HSE06 gives a defect pair of Zn on a lattice site and Zn on a lattice site in diamond cubic Si (charge 0, spin 1, about D3d symmetry, nucleus: Si with 4 Si at 2.34 to 2.36 Å, 2.34 Å from the atom with the most spin, mean of 12 alike) (remark: the ground state is unsure; probably depends on the cell's size) a net spin within the atom's Voronoi cell of 0.016 electrons, a p-orbital spin population in the atom's PAW sphere of 0.007 electrons and a d-orbital spin population in the atom's PAW sphere of 0.002 electrons.